SiO2: α-quartz with 2 O added, structure 66b736 was studied in PBEsol, where its net change in energy since the start equals -2.28 eV. rhombohedral Ba$_{2}$Rh$_{3}$Cu in No. 166 was studied in DFT-r2SCAN, where its atomic volume equals 20 Å3/atom.